We ran r2SCAN+U on AcCoPuO6 in C2 and found that its minimum Pu–O interatomic distance is 2.00 angstrom, its minimum Co–O interatomic distance is 2.09 angstrom and its minimum Ac–O interatomic distance is 2.52 angstrom.
When Y2Co14Ga3 in R3m is calculated with r2SCAN with spin–orbit coupling, the magnetic anisotropy constant K is -0.35 MJ/m³ and the magnetocrystalline energy is -0.039 meV per magnetic atom.
When the 193Ir Mössbauer effect in orthorhombic IrNi3Zr4 in Pmm2 is calculated with r2SCAN meta-GGA, the quadrupole splitting ΔEQ of Ir is 4.24 mm/s, the iridium electric field gradient (Vzz) is 25.9 ×10²¹ V/m² and the ηQ(Ir) is 0.63.
When hexagonal Al3IrY10 in P63/mmc is calculated with r2SCAN meta-GGA, the iridium electric field gradient (Vzz) is 40.0 ×10²¹ V/m², the ηQ(Ir) is 0.00, the magnitude of CQ(Ir) is 789 MHz and the maximum iridium nuclear quadrupole resonance (NQR) frequency is 394 MHz.
When orthorhombic BeCdTe2 in Pna21 is calculated with r2SCAN+rVV10 and r2SCAN, the h⁺ polaron eff. mass is 0.66 m_0.
When BaPtAl4 in Pmma is calculated with r2SCAN meta-GGA, the platinum electric field gradient (Vzz) is -13.0 ×10²¹ V/m² and the ηQ(Pt) is 0.76.
We ran r2SCAN meta-GGA on monoclinic Co2Ir3Rh4 in C2/m and found that its cobalt electric field gradient (Vzz) is 1.80 ×10²¹ V/m², its ηQ(Co) is 0.98 and its magnitude of CQ(Co) is 18.3 MHz.
When the 193Ir Mössbauer effect in hexagonal In2IrMg6 in P-62m is calculated with r2SCAN meta-GGA, the quadrupole splitting ΔEQ of Ir is 0.64 mm/s, the iridium electric field gradient (Vzz) is 4.16 ×10²¹ V/m² and the ηQ(Ir) is 0.00.
When triclinic C7H8N2OS2 in P-1 is calculated with r2SCAN+rVV10 shifted to the HSE06 gap, the Abbe number is 4.8.
We ran r2SCAN meta-GGA on hexagonal B2Ir3Pr in P6/mmm and found that its magnitude of CQ(B) is 0.131 MHz and its maximum boron nuclear quadrupole resonance (NQR) frequency is 0.066 MHz.
When interstitial C in amorphous GeO2 is calculated with HSE06 hybrid DFT (remark: this method failed its lab check; a learned potential made the glass), the site-to-site spread (1σ) of the (+2/0) transition level above the valence band maximum is 0.30 eV.
We ran r2SCAN meta-GGA on the 193Ir Mössbauer effect in orthorhombic B4Ir2La2Rh3 in Fmmm and found that its quadrupole splitting ΔEQ of Ir is 2.60 mm/s, its iridium electric field gradient (Vzz) is 16.7 ×10²¹ V/m² and its ηQ(Ir) is 0.19.